First-principles data

r2SCAN meta-GGA run on O-vacancy–2H complex near the interface of an Al2O3 overlayer on GaN(0001), 0.8 Å inside the a-Al2O3 layer, measured from interface 1 with the Ga-face (0001) of GaN (remark: one site in one model; not checked against measurements) finished: binding energy (positive if bound) relative to 2 separate atoms of interstitial H 5.1 Å into the amorphous Al2O3 (Fermi level at the CBM of GaN) = 0.73 eV
PBEsol on r²SCAN+rVV10 geometries run on a free-standing (001) film of 6 cation layers cut from polar orthorhombic (Pca21) Hf0.5Zr0.5O2, polar axis c, Hf and Zr in alternate planes, with 1 NH3 taken up on each face per 26 Å² cell, faces named by its polarization as cut (remark: not checked against measurements; the film left that phase as it relaxed, and what it became depends on the search; rough, as the bare film leaves this phase) finished: energy change from the bare film (per NH3 taken up, negative if favorable) = -1.094 eV
HSE06 hybrid DFT run on CuAu-I ordered InGaAs2 (P-4m2), S on As's site next to a vacancy of In, an ordered alloy, in its lowest form at each charge (remark: not checked against measurements) finished: transition level above the valence band top at a hydrostatic volume change of -1.5% (-1/-2) = 0.478 eV, transition level above the valence band top at a hydrostatic volume change of +1.5% (-1/-2) = 0.469 eV, transition level above the valence band top at -2% biaxial strain in the (001) plane (-1/-2) = 0.508 eV, transition level above the valence band top at +2% biaxial strain in the (001) plane (-1/-2) = 0.425 eV, transition level above the valence band top at -1% strain under uniaxial stress along [100] of the tetragonal cell in the most favourable orientation (-1/-2) = 0.485 eV, transition level above the valence band top at +1% strain under uniaxial stress along [100] of the tetragonal cell in the most favourable orientation (-1/-2) = 0.472 eV
HSE06 on r²SCAN+rVV10 geometries run on polar orthorhombic (Pca21) ZrO2 with Lu on 6.25% of the cation sites and compensating vacancies on 1.56% of the O sites, (001) film at 0% biaxial strain, one quasi-random Zr30Lu2O63 cell, uniform polarization reversal through the tetragonal structure (remark: not checked against measurements) finished: switching barrier = 31.7 meV per formula unit
RPBE run on CsCl-type IrAl(110) / 4 atomic planes of rock-salt TiN(001) / CsCl-type IrAl(110) junction, bottom layer first, near-coincidence cell with 7, 10 and 7 surface unit cells, strain no more than 0.6%, twist angles between neighbouring crystals' close-packed directions θ1 = 9°, θ2 = 9° (remark: the same calculation in r2SCAN missed its lab check; an idealized interface) finished: work of adhesion (between the TiN and the upper IrAl) = 0.94 J/m²
HSE06 ΔSCF run on bilayer of a-Al2O3 on top of a-InGaZnO4, added N atom (bonded to 1 Ga at 1.78 Å, 2 Al at 1.83 to 1.95 Å and 1 In at 2.34 Å; 0.2 Å into the amorphous Al2O3 from the interface) at an O vacancy with 2 N in place of 2 O beside it (charge 0; 0.6 Å into the amorphous InGaZnO4 from the interface) in a stack (remark: atoms' shifts narrowly missed their lab check; one small model of the interface; includes a wider rearrangement of the stack) finished: core-level N 1s binding energy (on a scale that puts the mean O 1s line of the amorphous Al2O3 at 531 eV, calibrated to one measured line of each element) = 396.58 eV
rev-vdW-DF2 run on MoCp2Cl2 adsorbed on Mo(110) precovered with 14.3 Al per nm², periodic surface cell of 1.75 square nanometres finished: net Bader charge on the adsorbate = -0.75 e, work function change on adsorption = -1.38 eV, highest harmonic wavenumber of the adsorbate = 3165 cm-1
ωB97M-V/SMD//B3LYP-D4 run on H2O (assisted by H3PO4) + SiF3-NHSi(NH2)3 (nitride cluster model) in water, fourth transition state of Si-N bond cleavage, 3 further explicit waters, etchant at 1 mol/L, associative path; at this point: Si-N breaks finished: Si-N Wiberg bond order (bond to the leaving group) = 0.25, intrinsic atomic orbital charge on the central Si = 2.04 e, intrinsic atomic orbital charge on the leaving N = -0.99 e
rev-vdW-DF2//r²SCAN+rVV10 run on Si(001)-(2×1):H surface, apart from the reacting sites, reaction Sb(CH3)3(g) → Sb(CH3)2* + CH3* (dissociative adsorption) at neighbouring atoms of two dimers in one row (bare Si and bare Si), 2.36 nm² simulation cell (remark: r2SCAN+rVV10 missed its lab check on barriers) finished: activation barrier (from the adsorbed state) = 1.23 eV, transition-state energy (relative to the separated reactants) = -0.21 eV, reverse barrier = 2.77 eV
r2SCAN meta-GGA run on amorphous Ga-Zn oxide (Ga:Zn = 5:1), O atom (bonded to 2 Ga and 2 Zn; 3.41 Å from the defect) at interstitial H (charge -1; as a hydroxyl; nearest metals Ga at 2.4 Å, Ga at 2.6 Å, Zn at 2.6 Å, Ga at 2.7 Å and Zn at 2.9 Å) (remark: not checked against measurements; a learned potential made the glass; metals trap two of the electrons; includes a lasting rearrangement of the glass; without the cell's charged background, about 0.2 eV higher per unit of positive charge; with the core hole its sign may differ) finished: initial-state O 1s binding-energy shift (relative to its element's mean in the defect-free film) = 0.20 eV, initial-state O 1s binding-energy shift (relative to the same atom without the defect) = 0.00 eV
TASK run on C on O's site near the interface of amorphous Al2O3 on amorphous InGa3Zn2O8, 1.0 Å into the amorphous InGa3Zn2O8 from interface 1 (remark: one site in one model; shallow levels aren't counted; includes a wider rearrangement of the stack) finished: stable charge with the Fermi level at the VBM of amorphous InGa3Zn2O8 = 6 e, stable charge with the Fermi level at the CBM of amorphous InGa3Zn2O8 = -2 e
harmonic transition-state theory on r²SCAN+rVV10//rev-vdW-DF2 run on the reaction SiH3CH3* → SiH2CH3* + H* on Si-terminated CoSi2(111) precovered with 3.4 acac per nm², 1.49 nm² cell, acac: acetylacetonate (remark: the same calculation in rev-vdW-DF2 missed its lab check on clean surfaces' barriers; the layer has a lower arrangement that the search missed) finished: log10 of the reaction probability per collision from the gas (300 °C, if the layer doesn't block it) = -7.7
G0W0@ωB97X-D3(BJ)//ωB97X-D3(BJ) run on gaseous TaF3Cl2, name: dichlorotrifluorotantalum (remark: not checked against measurements) finished: binding energy of occupied level 7 (counted from the highest, with levels of like energy grouped) = 15.1 eV, binding energy of occupied level 8 (counted from the highest, with levels of like energy grouped) = 15.5 eV, binding energy of occupied level 9 (counted from the highest, with levels of like energy grouped) = 15.5 eV, binding energy of occupied level 10 (counted from the highest, with levels of like energy grouped) = 16.4 eV, binding energy of occupied level 11 (counted from the highest, with levels of like energy grouped) = 16.6 eV, binding energy of occupied level 12 (counted from the highest, with levels of like energy grouped) = 17.3 eV
PBE0-D3(BJ) on r²SCAN+rVV10 geometries run on hydrogenated amorphous silicon carbide (SiC:H) with 42% H (modelled as Si40C44H60), reaction Si-C + HCl → Si-Cl + H-C of one molecule with one Si-C bond, at one 1.9 Å bond picked for a low transition state, with the attacked Si bonded to 4 C, and the leaving C to 4 Si at angles of 84°, 104° and 136° to the bond (remark: the same calculation in r2SCAN+rVV10 missed its lab check on reaction energies; the glass is a bond-switching model) finished: reaction energy (from the free gas and the empty glass, negative if favourable) = -0.11 eV
optB86b-vdW on r²SCAN geometries run on TaB2 (P6/mmm), Be_i defect (remark: not checked against measurements; it pushes an atom of B off its site) finished: solution energy (against bulk Be) = 4.68 eV
rev-vdW-DF2 run on clean Cu(100) single-crystal surface, ordered monolayer of the carboxylic acid C12H22O2 (R-COOH → RCOO* + ½ H2, R = undec-10-enyl), grafting density 5.26 molecules/nm², 2 per simulation cell (remark: this kind of calculation missed its lab check) finished: monolayer thickness (from the uncoated surface's top atom to the molecules', not counting H) = 14.4 Å
HSE06 on r²SCAN geometries run on amorphous gallium zinc oxide with an atomic Ga:Zn ratio of 1:2, O atom (bonded to 1 Ga and 3 Zn; 3.75 Å from the defect) at an O vacancy holding one H (charge -1; as H on metal; the missing O was bonded to 1 Ga and 3 Zn; nearest metals Zn at 1.8 Å, Zn at 1.9 Å, Ga at 2.3 Å, Zn at 2.4 Å and Zn at 3.3 Å) (remark: such values missed their lab check; a learned potential made the glass; metals trap two of the electrons, and in HSE06 such forms are almost never as stable as charge +1; includes a lasting rearrangement of the glass) finished: quadrupole coupling C_Q of ¹⁷O = 2.81 MHz
r2SCAN meta-GGA run on 4H-SiC, (F_i + Va_Si) complex, energetically preferred configuration in each charge state (remark: the spin is unsure; its two charges lie on unlike sites or axes; not checked against measurements) finished: transition level above valence band (-1/-2) = 2.25 eV, pressure coefficient of the transition level's height above the valence band (-1/-2) = 11 meV/GPa, pressure coefficient of the transition level's depth below the conduction band (-1/-2) = -8 meV/GPa
LDA on r²SCAN+rVV10 geometries run on short-circuited TiN(111)/Al0.67Sc0.33N(0001)/TiN(111) capacitor with a wurtzite film and Ti-terminated electrodes, 8 cation planes thick, ordered alloy with zigzag chains of the rarer cation, rock-salt TiN strained to fit the film, abrupt single-domain model, with Ru in place of the metal of the electrode's first plane at its top interface (remark: not checked against measurements; the electrode is strained by up to 5.6%; an electrode reconstructed) finished: difference between the polarities in the two interfaces' mean electron barrier (polarized up minus down) = -0.39 eV, energy difference between the polarities (polarized up minus down) = -2.14 J/m²
PBEsol at r²SCAN's lattice run on zinc-blende GaP (F-43m), Cd on Ga's site next to N on P's site, charge -1, C3v symmetry, local vibrational mode: the 2nd highest of 2 finished: harmonic wavenumber (64-site cell, one k-point) = 436 cm-1
r²SCAN ΔSCF on r²SCAN+rVV10 geometries run on clean (-111)-oriented monoclinic ZrO2 surface, surface Zr atom (bonded to 6 O and H; 0.9 Å below the adsorbate-free surface's top heavy atom) beside intact adsorbed SiH3(NiPr2), adsorbed at a surface density of 0.75 × 10¹⁴ per cm² (remark: its lab check passed, but had no case like this; less sure for a transition metal in a compound) finished: core-level Zr 3d5/2 binding-energy shift (relative to the substrate's own line) = -0.40 eV, initial-state part of the Zr 3d5/2 shift (relative to the substrate's own line) = -0.43 eV, final-state (screening) part of the Zr 3d5/2 shift (relative to the substrate's own line) = 0.03 eV
optB88-vdW on rev-vdW-DF2 geometries run on clean Ti(0001) single-crystal surface, ordered monolayer of the carboxylic acid C11H5F17O2 (R-COOH → RCOO* + ½ H2, R = 1H,1H,2H,2H-perfluorodecyl), grafting density 2.25 molecules/nm², 1 per simulation cell (remark: not checked against measurements; r2SCAN+rVV10's magnetism here may be an artefact; noisy by about 0.05 eV) finished: work function of the uncoated surface = 4.58 eV
rev-vdW-DF2 run on reaction Ir(CH2CH)(C2H4)(acac)* → Ir(CH2CH)(acac)* + C2H4* on Ir(100), acac: acetylacetonate (remark: this method puts whole depositions too far uphill) finished: reaction energy (each species adsorbed separately) = -0.13 eV
r2SCAN meta-GGA run on amorphous In-Ga oxide (In:Ga = 2:1), O atom (bonded to 1 In and 2 Ga; to 2 In and 2 Ga without the defect; 2.14 Å from the defect) at an O vacancy (charge +2; the missing O was bonded to 2 In and 2 Ga; nearest metals Ga at 2.3 Å, Ga at 2.3 Å, In at 2.4 Å, In at 2.4 Å and In at 3.6 Å) (remark: such values missed their lab check; a learned potential made the glass; the sign means little, as η is near 1) finished: quadrupole coupling C_Q of ¹⁷O = 4.19 MHz, field-gradient asymmetry η = 0.97
r²SCAN ΔSCF on HSE06 geometries run on bilayer of a-ZrO2 on top of a-Al2O3, O atom (bonded to 3 Al at 1.72 to 1.82 Å; 2.3 Å from the defect's centre; 2.6 Å into the amorphous Al2O3 from the interface) at an O vacancy (charge 0; 4.2 Å into the amorphous Al2O3 from the interface) in a stack (remark: atoms' shifts narrowly missed their lab check; one small model of the interface) finished: core-level O 1s binding-energy shift (relative to the same atom without the defect) = 0.00 eV
r²SCAN+rVV10 run on α-cristobalite SiO2(101) with 4.9 single silanols per nm², band of the C-C stretch of CH bonded to two C and Hf (the lower in wavenumber of 2 such; 2 modes per cell) at the reacting site after the step O-H* + HfCp2Cl2 → O-Hf(C5H5)2Cl* + HCl, 1.6 nm² cell (remark: such values missed their lab check in r2SCAN+rVV10; the product may have lower forms) finished: harmonic wavenumber (intensity-weighted mean) = 1154 cm-1, harmonic wavenumber with D in place of H = 1094 cm-1
DD-r²SCAN run on hexagonal La2O3, Cr_La defect, spin magnetic moments of 4 and 5 μB in charge states -1 and -2, respectively, metastable in charge state -1 (remark: one charge is never the lowest (negative U); the spin is unsure; such barriers missed their lab check, and real ones can be far lower) finished: Marcus capture barrier (electron capture at charge -1) = 0.00 eV
r2SCAN meta-GGA run on Mo-site Al at the symmetric tilt grain boundary with (114) boundary plane and [1-10] tilt axis in C11b MoSi2, Mo-site substitution at the site of greatest compression, GB area per solute 0.81 nm² (remark: not checked against measurements) finished: segregation energy from a substitutional site in bulk MoSi2 (negative if bound) = -0.39 eV
harmonic transition-state theory on r²SCAN+rVV10//rev-vdW-DF2 run on dissociation of adsorbed CH3OH into adsorbed CH2OH and H on CO-precovered Rh(211) (9.4 CO per nm²), periodic surface cell of 1.07 square nanometres (remark: the same calculation in rev-vdW-DF2 missed its lab check on clean surfaces' barriers; the barrier may be far too high, as the path may not begin at the reactant's lowest pose; any barrier to entering the layer is left out; the slab's lower magnetic state isn't used) finished: log10 of the reaction probability per collision from the gas (300 °C, if the layer doesn't block it) = -3.3
r2SCAN meta-GGA run on diffusion of the pair of substitutional Si and a vacancy on Ni sites along the Σ7 (321)[-111] symmetric tilt grain boundary in CsCl-type NiAl (remark: not checked against measurements; a path might leave an antisite behind) finished: migration barrier (along [-111]) = 2.00 eV, migration barrier (along [1-45]) = 2.35 eV
ωB97X-D3(BJ) run on pre-reaction complex of the gas-phase insertion IrH(CO)4 + SiF2 → Ir(SiHF2)(CO)4, total electron spin 0 finished: Ir-H distance (bond that the reaction breaks) = 1.62 Å, Ir-H Mayer bond order (bond that the reaction breaks) = 0.76, Ir-Si distance (bond that the reaction forms) = 3.16 Å, Ir-Si Mayer bond order (bond that the reaction forms) = 0.18, Si-H distance (bond that the reaction forms) = 3.72 Å, Si-H Mayer bond order (bond that the reaction forms) = 0.00
r2SCAN meta-GGA run on amorphous InGaZnO_x (In/Ga/Zn molar ratio 2/1/2), O atom (bonded to 2 In and 1 Ga; 2.76 Å from the defect) at an O vacancy with one H 2.9 Å away (charge -1; as H on metal; the missing O was bonded to 2 Ga and 1 Zn; the metals nearest to the vacant site are In at 2.1 Å, In at 2.1 Å, Zn at 2.2 Å, Zn at 3.3 Å and Ga at 3.4 Å) (remark: not checked against measurements; a learned potential made the glass; it may ionize in a larger cell; metals trap two of the electrons, and in HSE06 such forms are almost never as stable as charge +1; includes a lasting rearrangement of the glass; without the cell's charged background, about 0.2 eV higher per unit of positive charge; with the core hole its sign may differ) finished: initial-state O 1s binding-energy shift (relative to its element's mean in the defect-free film) = -0.17 eV, initial-state O 1s binding-energy shift (relative to the same atom without the defect) = 0.18 eV